First-principles data

A surface Hf atom (bonded to 6 O, and to I of the adsorbate; 1.4 Å below the adsorbate-free surface's top heavy atom; one of 4 alike) beside intact adsorbed HfI4 on bare monoclinic HfO2(-111) (coverage 0.76 per nm²) was studied in r2SCAN on r2SCAN+rVV10 geometries, where its Bader effective charge of hafnium in the ground state equals 2.58 e, its QTAIM charge of Hf in the presence of the core hole, including the hole's charge equals 2.67 e and its initial-state ΔBE(Hf 4f7/2) range across like atoms (max − min) equals 0.35 eV.